Calculated properties

crystal & symmetry & case & functional & result & observed \\
\hline
orthorhombic CuGe$_{3}$Te$_{4}$ & Cmmm, orthorhombic & under 8 GPa & DFT (PBE) & a 7.946 angstrom; b lattice parameter 11.29 angstrom; unit-cell parameter c 3.998 angstrom; density 7.331 g cm⁻³; mean nearest-neighbour distance 2.782 angstrom; smallest first-neighbour distance of copper 2.743 angstrom & - \\
monoclinic ordered Ta$_{1.5}$Nb$_{0.5}$O$_{5}$ & Pm, monoclinic & - & DFT-LDA & a 5.622 angstrom; b lattice parameter 3.521 angstrom; unit-cell parameter c 11.76 angstrom; density 5.676 g cm⁻³; mean nearest-neighbour distance 1.847 angstrom; cell angle beta (conventional cell) 90.03 degrees & - \\
cubic K$_{2}$YAgBr$_{6}$ & Fm-3m, cubic & - & r2SCAN meta-GGA & a 11.15 angstrom; density 3.612 g cm⁻³; mean nearest-neighbour distance 3.007 angstrom & - \\
t-tellurium & - & -2% isotropic strain within the (0001) plane & DFT (PBE) & a 4.420 angstrom; unit-cell parameter c 6.037 angstrom; density 6.222 g cm⁻³; mean nearest-neighbour distance 2.907 angstrom; smallest first-neighbour distance of tellurium 2.907 angstrom; maximum distance from Te to its first-shell neighbors 3.454 angstrom & unstrained Te (hexagonal A8, P3121): density 6.235 g/cm³ (X-ray); unstrained Te (hexagonal, P3121): a = 4.457, c = 5.927 Å \\
tetragonal Ba$_{3}$Ca$_{3}$GaBiO$_{2}$ & P-4m2, tetragonal & - & r2SCAN meta-GGA & a 5.143 angstrom; unit-cell parameter c 10.24 angstrom; density 5.167 g cm⁻³; mean nearest-neighbour distance 2.709 angstrom & - \\
trigonal ordered Mg$_{0.25}$Zn$_{0.75}$O & P3m1, trigonal & -2% isotropic strain within the (0001) plane & DFT (PBEsol) & a 3.186 angstrom; unit-cell parameter c 10.58 angstrom; density 5.080 g cm⁻³; mean nearest-neighbour distance 1.960 angstrom; smallest first-neighbour distance of magnesium 1.945 angstrom; maximum distance from Mg to its first-shell neighbors 1.972 angstrom & - \\
monoclinic Tl$_{2}$Fe$_{2}$O$_{3}$ & P2$_{1}$/c, monoclinic & - & PBE+U & a 6.123 angstrom; b lattice parameter 6.218 angstrom; unit-cell parameter c 6.646 angstrom; cell angle beta (conventional cell) 111.9 degrees & - \\
wurtzite zinc telluride & - & - & DFT (PBEsol) & a 4.283 angstrom; unit-cell parameter c 7.048 angstrom; density 5.724 g cm⁻³; mean nearest-neighbour distance 2.628 angstrom & a = 4.31, c = 7.09 Å (wurtzite, 298 K); ZnTe (F-43m): density 5.7 g/cm³ (300 K) \\
monoclinic MnMoGe$_{2}$ & P2$_{1}$, monoclinic & -1% isotropic strain within the (001) plane & DFT (PBE) & a 4.884 angstrom; b lattice parameter 4.833 angstrom; unit-cell parameter c 4.980 angstrom; density 8.367 g cm⁻³; mean nearest-neighbour distance 2.485 angstrom; smallest first-neighbour distance of germanium 2.471 angstrom & - \\
trigonal HfMoCl$_{6}$ & P312, trigonal & under 3 GPa & PBE+D3(BJ) & a 5.772 angstrom; unit-cell parameter c 5.733 angstrom; density 4.890 g cm⁻³; mean nearest-neighbour distance 2.440 angstrom; ⟨d⟩ from the Mo site to its 6 NNs 2.438 angstrom & - \\
orthorhombic RuPd$_{2}$Ni$_{3}$Si$_{3}$ & Amm2, orthorhombic & +1.5% isotropic strain within the (001) plane & DFT (PBEsol) & a 3.670 angstrom; b lattice parameter 10.16 angstrom; unit-cell parameter c 5.967 angstrom; density 8.569 g cm⁻³; mean nearest-neighbour distance 2.324 angstrom; smallest first-neighbour distance of silicon 2.252 angstrom & - \\
tetragonal GeSn$_{2}$N$_{4}$ & I-42d, tetragonal & under 16 GPa & DFT (PBE) & a 7.123 angstrom; unit-cell parameter c 6.557 angstrom; density 7.309 g cm⁻³; mean nearest-neighbour distance 1.916 angstrom; smallest first-neighbour distance of tin 2.066 angstrom; maximum distance from Sn to its first-shell neighbors 2.120 angstrom & - \\